DFT results

YAsO in Cm, Cl substituting for O, 1 in 10; HSE; density of electronic states g(E) within roughly 0.4 eV on either side of the Fermi level 0.118 states/eV per atom
TlIO4 in I41/a, (100) surface, 8.8 Å film; DFT-LDA; calculated minimum direct band gap 2.460 eV
rubidium potassium sodium antimonide RbKNaSb in No. 216, substitutional tin impurity at the antimony site, 1 out of 8; r²SCAN; energy of substitution 1.94 eV
HfSe in I41md, P substituting for Se, 1 in 18; r²SCAN; energy of substitution -0.25 eV
Zr4CuAs in P4/mcc, Li substituting for Cu, 1 in 4; GGA-PBEsol; density of electronic states g(E) within roughly 0.4 eV on either side of the Fermi level 0.921 states/eV per atom
Ca-Mg-Cu compound Ca₂Mg₂Cu in No. 166; r2SCAN-L (remark: doubtful: it includes the strain energy of another functional's geometry); enthalpy of formation -0.06 eV per atom
dibarium trisilicate in No. 14, (100) surface, 12.4 Å slab; r²SCAN; E_vac − E_CBM 0.98 eV
ordered Mg₀.₂₅Hg₀.₂₅Zn₀.₅Te₀.₇₅Se₀.₂₅ in No. 1; vdW-DF2 (remark: doubtful: it includes the strain energy of another functional's geometry); excess enthalpy over a mechanical mixture of I4̄ MgHgZn₂Te₄ and I4̄ MgHgZn₂Se₄ 7.236 meV per atom
Nb-Ni-Al compound NbNi₂Al in No. 123, (110) surface, 5.9 Å slab; optB88-vdW; work function Φ 4.21 eV
TiMo5IrAg in Pmm2, Cd substituting for Ag, 1 in 4; r²SCAN; unit-cell parameter a 5.006 Å; lattice parameter b 5.027 Å; c 4.983 Å; mean dopant-site bond length (CN = 12) 2.827 Å; volumetric strain based on volume per atom 0.370 %
ordered LaTe₀.₇₅S₀.₂₅ in No. 166, (112̄0) surface, 4.4 Å slab; r²SCAN; work function Φ 2.73 eV
Pt-Cu compound Pt₅Cu in No. 12, (110) surface, 10.7 Å slab; GGA-PBEsol; surface energy σ 2.15 J/m2
Ru-Rh-Co compound RuRh₂Co in No. 123; GGA-PBEsol; magnetic moment per atom 0.47 μB/atom
Co2PdAl3 in P4/mmm, neutral Co vacancy, 24-atom cell; SCAN; density of electronic states g(E) within roughly 0.4 eV on either side of the Fermi level 0.408 states/eV per atom
magnesium zinc cadmium selenide Mg₃Zn₂Cd₄Se₉ in No. 8; GGA-PBEsol; enthalpy of formation -0.80 eV per atom
BPSe₄ in No. 82, neutral phosphorus interstitial, 30-atom simulation cell; DD-RSH-CAM (remark: doubtful: the run may have ended in a false, metastable or unconverged electronic or spin state); calculated largest energy gap near the Fermi level 1.415 eV; calculated energy gap between occupied and unoccupied states 0.000 eV; net spin magnetic moment per cell 0.000 Bohr magnetons; largest atomic spin magnetic moment 0.000 Bohr magnetons
Ni₄PdIrGe₄Si₂ in No. 107; r²SCAN; calculated density 8.835 g/cm^3; avg. NN distance rNN 2.367 Å; unit-cell parameter a 5.374 Å; c 11.46 Å; mean Pd–neighbor distance (9 nearest neighbors) 2.638 Å; mean Ir–neighbor distance (9 nearest neighbors) 2.626 Å
Ta-Ru-Fe compound Ta₂RuFe₃ in No. 194, (101̄0) surface, 12.4 Å slab; GGA-PBEsol (remark: doubtful); surface energy σ 3.25 J/m2
titanium copper oxide TiCu₃O₄ in No. 10, neutral oxygen-site vacancy (3-fold site), 32-atom supercell, elemental reference states; r²SCAN; defect formation enthalpy ΔHf 4.56 eV
HfZr4C5 in I4/mmm; SG4 (remark: doubtful: it includes the strain energy of another functional's geometry); enthalpy of formation -0.93 eV per atom
hexagonal niobium diboride, substitutional gold impurity at the niobium site, 1 out of 8; GGA-PBEsol; density of electronic states g(E) within roughly 0.4 eV on either side of the Fermi level 0.315 states/eV per atom
Pd2Au6Al, (100) film, about 14 Å thick (on the ordered crystal's own axes); GGA-PBEsol; density of electronic states g(E) within roughly 0.2 eV on either side of the Fermi level 0.331 states/eV per atom
Fe-Pt-Pd compound Fe₄Pt₂Pd₃ in No. 12, (100) surface, 4.0 Å slab; EAM (force field); surface energy σ 2.40 J/m2
Fe-Co-Ni compound Fe₃Co₂Ni in No. 99, (110) surface, 6.9 Å slab; HSE; work function Φ 4.12 eV
zirconium gallium carbide Zr₄GaC₂ in No. 63, neutral zirconium on the gallium site, 42-atom simulation cell; r²SCAN; avg. 1NN radial relaxation around the defect (+ outward, − inward) 0.038 Å; maximum host-atom displacement Δr_max 0.072 Å
Zr4Zn2S in C2/m, (100) surface, 8.9 Å film; DFT-LDA (remark: doubtful: it includes the strain energy of another functional's geometry); surface energy σ 2.23 J/m2
MgInSnBi in P4mm; HSE (remark: doubtful: it includes the strain energy of another functional's geometry); enthalpy of formation -0.03 eV per atom
ordered BeSn₀.₅Si₀.₅As₂ in No. 82; HSE; average volume per atom 20.4 Å³/atom
Hf-Zr-Fe compound HfZr₂Fe₉ in No. 166; GGA-PBEsol; average volume per atom 13.0 Å³/atom
Sn2Si2Ge3 in Cm, Sb substituting for Si (site 2 of 4), 1 in 12; HSE; calculated energy gap between occupied and unoccupied states 0.000 eV
ordered Rb₀.₅K₀.₅MnCl₃ in No. 65; r²SCAN; enthalpy of formation -1.89 eV per atom
NiPdRu₂SiGe₃ in No. 8; HSE; enthalpy of formation -0.49 eV per atom